Mg2SiO4 (Cmc21), Zr substituting for Mg (4-fold site), 1 in 12 / N12 (remark: doubtful: the moment doesn't fit the electron count, so bands are partly filled on this k-mesh) / net spin magnetisation per cell 1.875 μB / largest local spin magnetic moment μ_spin 1.142 μB
InPS₂Se₂ (P1), Cl_{S} (site 1 of 2), substituted fraction x = 1/12 / r2SCAN+D3(BJ) / net spin magnetisation per cell 1 μB / largest local spin magnetic moment μ_spin 0.239 μB